First-principles data

HSE06 run on GaN (gallium mononitride), gallium–nitrogen divacancy (V_Ga–V_N), charge +2, spin 1, about Cs symmetry, nucleus: Ga with 4 N at 1.87 to 1.97 Å, 4.67 Å from the atom with the most spin (remark: the isotropic part lacks core polarization) finished: isotropic hf interaction constant a of ⁶⁹Ga = -10.9 MHz, b(⁶⁹Ga) (axial hf term, A∥ = a + 2b) = 0.86 MHz